{"formula": "hydroxylated monoclinic HfO2(-111), with 2.3 terminal OH and 2.3 bridging OH per nm²", "case": "surface Hf atom (bonded to 7 O; 1.8 Å below the adsorbate-free surface's top heavy atom) beside intact adsorbed HfCl4, coverage 0.76 per nm²", "xc": "HSE06 ΔSCF on r2SCAN+rVV10 geometries", "remark": "its lab check passed, but had no case like this; partly dissociated, with a bond stretched by over 18%; at best metastable, as a reacted form is lower; a bond of the surface opens; less sure for a transition metal in a compound", "Hf 4f7/2 CLS relative to the substrate component [eV]": -0.01}
{"formula": "amorphous SiO2 surface with OH at an areal density of 4.1 nm⁻²", "case": "Hf atom (in Cl2Hf; bonded to 2 Cl, and to 2 O of the surface) of the adsorbed product of the step O-H* + O-HfCl3* → (O)2HfCl2* + HCl (earlier: HfCl4 binds at O-H and loses Cl as HCl), adsorption density 0.69 nm⁻²", "xc": "PBEsol ΔSCF on r2SCAN+rVV10 geometries", "remark": "not checked against measurements; one small patch, and a learned potential made the glass; the surface is metastable, as it has a lower form; the product may have lower forms; less sure for a transition metal in a compound", "Hf 4f7/2 core-level shift with respect to Hf bound to 4 Cl atoms in gaseous HfCl4 [eV]": -0.96}